Simulation summary

SnPbS2 (space group No. 12), neutral Sn monovacancy (site 3 of 3), supercell of 48 atoms / DFT (r2SCAN) / mean outward shift of the defect site's first shell of neighbours: 0.134 Å / largest shift of a host atom: 0.251 Å
Sr2Zn4InAl3 (space group P-4m2), neutral Zn vacancy (site 2 of 3), 30-atom cell / DFT (r2SCAN) / mean outward shift of the defect site's first shell of neighbours: -0.615 Å / largest shift of a host atom: 0.616 Å
Pt2SnTiS8 (space group No. 10), neutral antisite S on the Pt sublattice (site 2 of 2), supercell of 24 atoms / r2SCAN+rVV10 / mean outward shift of the defect site's first shell of neighbours: 0.058 Å / largest shift of a host atom: 0.065 Å
Cu5Au (space group No. 65), neutral Au monovacancy, supercell of 36 atoms / DFT (r2SCAN) / mean outward shift of the defect site's first shell of neighbours: -0.074 Å / largest shift of a host atom: 0.113 Å
Zr4Ru7Si6 (space group Im-3m), neutral Si-on-Ru antisite (12-fold site), 34-atom cell / DFT (r2SCAN) / mean outward shift of the defect site's first shell of neighbours: 0.009 Å / largest shift of a host atom: 0.133 Å
RhAg2Br6 (space group No. 162), neutral Br monovacancy, supercell of 27 atoms / r2SCAN+D3(BJ) / mean outward shift of the defect site's first shell of neighbours: 0.072 Å / largest shift of a host atom: 0.142 Å
LiH3NI (space group No. 4), neutral H monovacancy (site 2 of 3), supercell of 48 atoms / r2SCAN+D3(BJ) / mean outward shift of the defect site's first shell of neighbours: 0.084 Å / largest shift of a host atom: 0.615 Å
Sn3SrBa4O12 (space group No. 229), neutral antisite Sr on the Ba sublattice, supercell of 40 atoms / DFT (r2SCAN) / mean outward shift of the defect site's first shell of neighbours: -0.036 Å / largest shift of a host atom: 0.039 Å